## pseudobrookite-type trititanium pentoxide (001) surface, 5.0 Å slab
GGA-PBEsol results
largest spin moment on one atom: 0.000 μB

## BaTl2 (10-10) surface [P6_3/mmc], 4.5 Å slab
LDA results
density of states within about 0.2 eV of the Fermi level: 1.242 states/eV per atom

## AgIn2, (101) film, about 9 Å thick
PBE+D3(BJ) results
work function: 3.98 eV

## Ag2Ti2SiGe [Pmn21]
LDA results
density of states within about 0.4 eV of the Fermi level: 0.747 states/eV per atom

## gray selenium, Sb_Se center, 1/27 substitution
PBE+D3(BJ) results
substitution energy: 0.01 eV

## EuGe2-type calcium disilicide (11-20) surface, 3.9 Å slab
LDA results
density of states within about 0.2 eV of the Fermi level: 0.428 states/eV per atom

## delafossite CuO2Y [R-3m], Zn_Cu center, 1/7 substitution
PET-OMat-S (machine-learned potential) results
substitution energy: 0.10 eV

## rhombohedral Sb [R-3m], neutral C interstitial, 32-atom cell
GGA-PBEsol results
density of states within about 0.4 eV of the Fermi level: 0.350 states/eV per atom

## BO4Sb (100) surface [I-4], 4.8 Å slab
HSE06@PBE results
theoretical smallest direct gap: 5.381 eV

## CoFe2Ni [Pmma]
EAM (force field) results
volume: 11.4 Å³/atom

## fcc titanium (110) surface, 12.9 Å slab
GGA-PBEsol results
density of states within about 0.2 eV of the Fermi level: 1.623 states/eV per atom

## GaO3Sc [Cm]
GGA-PBEsol results
formation energy: -2.72 eV/atom